First-principles data

Task: estimate the HSE06 result for K3Rh3Te5Se (space group Cm, monoclinic).
Answer: volume per atom 27 Å³ per atom

Q: What does vdW-DF3-opt2 give for Mg4CdZnO6 (space group P-3m1, trigonal)?
A: The volume per atom is 10 Å³ per atom.

Q: What does LDA give for Sc2NbB6 (space group P6/mmm, hexagonal)?
A: The volume per atom is 9 Å³ per atom.

Q: What does PBEsol give for TaMoRu4Rh2 (space group P4/mmm, tetragonal)?
A: The volume per atom is 14 Å³ per atom.